Simulation summary

HfCp2Me2 adsorbed on bare Cu(111) (coverage 1.14 per nm², intact) was studied in r2SCAN+rVV10, where its surface distortion energy equals 0.03 eV, its adsorbate distortion energy equals 0.11 eV, its interaction term of the adsorption energy, with adsorbate and surface in their deformed geometries equals -1.01 eV and its adsorption energy contribution from nonlocal vdW correlation equals -0.63 eV.
Within r2SCAN ΔSCF on HSE06 geometries, a Si atom (bonded to 1 O at 1.64 Å and 3 Si at 2.36 to 2.40 Å; 2.3 Å into the Si from the interface) in a stack of atomistic model 2 of SiO₂ on the (001) surface of silicon (remark: atoms' shifts narrowly missed their lab check; one small model of the interface; the frozen core made Si's shifts 12% too large in test molecules) is found to have a Si 2p binding energy shift relative to the average inside the Si layer of 0.89 eV.